First-principles data

Calculations on a (001)-oriented surface of Sn4S5 [I4/m] (thickness t = 11.1 Å) with PBEsol yield a mean distance to the nearest neighbour of 2.633 Å, a distance between the film's outermost nuclei of 8.826 Å and a shortest distance between two atoms of 2.616 Å. Experiment gives undoped Cu2ZnGeS4 (kesterite, I-4) a band gap of 1.85 eV (direct). With DD-r2SCANH, we obtain for Pb substituting for Zn in kesterite Cu2ZnGeS4 [I-4] (1 in 5) a theoretical widest gap near the Fermi level of 1.787 eV and a theoretical gap between filled and empty levels of 1.787 eV. Calculations on the (10-11) surface of LaGa2Si2 [P-3m1] (13.0 Å film) with HSE06 yield a work function of 3.73 eV. With PBEsol, we obtain for Zn on the As site in ThCr2Si2-type Ru2BaAs2 (25% Zn doping) a density of states within about 0.4 eV of the Fermi level of 0.540 states/eV per atom. Calculations on Nb5Se2 [I4/mmm] with r2SCAN+D3(BJ) yield a density of states within about 0.2 eV of the Fermi level of 0.713 states/eV per atom. Calculations on a (110)-oriented surface of Heusler SnPd2Hf (thickness t = 6.9 Å) with HISS yield a density of states within about 0.2 eV of the Fermi level of 0.505 states/eV per atom. With r2SCAN+rVV10, we obtain for Al on the Ga site (site 1 of 2) in GaIn3As4 [Cm] (on 1 of 6 sublattice sites) (remark: doubtful: it includes the strain energy of another functional's geometry) a substitution energy of -0.36 eV. Calculations on a neutral vacant I site in Tl2SeI4 [I4/mmm] (28-atom simulation cell, with respect to the elemental phases) with PBEsol yield a formation energy of 1.59 eV. Calculations on Hg on the In site in InCu2Rh [P4/mmm] (on 1 of 8 sublattice sites) with PET-OMat-S (machine-learned potential) yield a substitution energy of 0.90 eV. Calculations on MgZn5O6 [C2/m] with LDA (remark: doubtful) yield a hole mass (harmonic mean over directions) of 0.808 m_e. With HSE06, we obtain for a (010) slab of LaAcS4 (slab thickness of about 8 Å, indexed in the ordered cell, Ac atoms nearest the surface replaced with Lu) an ionization energy of 5.23 eV. Calculations on In on the Zn site (site 1 of 3) in Zn5Mg2O7 [C2/m] (on 1 of 15 sublattice sites) with PBEsol yield a theoretical widest gap near the Fermi level of 1.321 eV and a theoretical gap between filled and empty levels of 0.000 eV. With PBEsol, we obtain for In3P2Sb [Cmc21] a lowest optical phonon at the zone centre (negative if imaginary) of 29.27 cm⁻¹. Calculations on a (100)-oriented surface of ZnBeGe2As4 [I-42m] (thickness t = 8.3 Å) with HSE06 (remark: doubtful: it includes the strain energy of another functional's geometry) yield a surface energy of 1.05 J/m2. With MS-B86bl, we obtain for Si on the Bi site in RhBiF6 [R-3] (on 1 of 4 sublattice sites) (remark: doubtful: it includes the strain energy of another functional's geometry) a substitution energy of -1.06 eV. With HSE06, we obtain for a neutral vacant O site in RuZrBa2O6 [Fm-3m] (30-atom simulation cell, with respect to the elemental phases) (remark: doubtful: it includes the strain energy of another functional's geometry) a formation energy of 4.01 eV. Calculations on a (311)-oriented surface of fluorite-type purple plague (thickness t = 5.4 Å) with PET-OMat-S (machine-learned potential) yield a surface energy of 1.28 J/m2. Calculations on a (010)-oriented surface of GaIrYLa [Amm2] (thickness t = 10.4 Å) with BLYP yield a work function of 2.03 eV. With HISS, we obtain for a (010)-oriented surface of VTiO4 [P21/m] (thickness t = 5.5 Å) a theoretical band gap of 3.23 eV. With SevenNet-0 (machine-learned potential), we obtain for SnAlLiSe4 [Imma] a formation energy of -0.75 eV/atom. Experiment gives bulk BiSeBr (Pnma) an optical gap of 1.54 eV (light polarised E perpendicular to c). With HSE06+D3, we obtain for a sheet of BiSeBr [P63mc] (4 layers) (remark: doubtful: two programs disagree under rev-vdW-DF2) a theoretical band gap of 1.21 eV. Calculations on a (010)-oriented surface of GaCuZr [Pnma] (thickness t = 4.1 Å) with r2SCAN+rVV10 yield a theoretical band gap of 0.00 eV. Calculations on In substituting for Mg (site 2 of 2) in Mg2ZnS3 [Cc] (1 in 12) with r2SCAN+D4 yield a net spin moment of the cell of 1 μB and a largest spin moment on one atom of 0.247 μB. Calculations on a (11-20)-oriented surface of AlCaAsO [P63mc] (thickness t = 9.7 Å) with HSE06 yield an electron affinity of 2.19 eV. With SG4, we obtain for a (11-20)-oriented surface of HgZrS2 [R-3m] (thickness t = 7.2 Å) an electron affinity of 4.36 eV. Calculations on a neutral In-on-Au antisite defect in In5AuSc [P4/mmm] (28-atom simulation cell, with respect to the elemental phases) with r2SCAN+SOC (remark: doubtful: it includes the strain energy of another functional's geometry) yield a formation energy of 1.57 eV. With r2SCAN, we obtain for In on the Pb site (site 3 of 3) in CdPb3S2Te2 [Pm] (16.7% In doping) a lattice constant a of 7.411 Å, a lattice constant b of 4.396 Å, a lattice constant c of 7.598 Å, a mean distance from the doped site to its 6 nearest neighbours of 3.084 Å and a change in volume per atom of -0.530 %. Calculations on a neutral vacant Mg site in AgMgP [F-43m] (periodic cell with 24 atoms) with r2SCAN yield a mean outward shift of the defect site's first shell of neighbours of 0.033 Å and a largest shift of a host atom of 0.160 Å. With r2SCAN, we obtain for a neutral vacant Ge site (site 4 of 6) in Ge11Si [C2] (periodic cell with 48 atoms) a mean outward shift of the defect site's first shell of neighbours of -0.389 Å and a largest shift of a host atom of 0.426 Å. With r2SCAN, we obtain for a sheet of SbSe2 a work function of 5.45 eV. Calculations on GaPd2SrSi [P4/nmm] with r2SCAN yield a volume of 19.2 Å³/atom. With PBEsol, we obtain for Ba3SrIr2O8 [Amm2] (remark: doubtful: the cell and its end members may not have kept one structure) an energy of mixing from Ba2IrO4 and Sr2IrO4 in the I4/mmm structure of 3.766 meV/atom.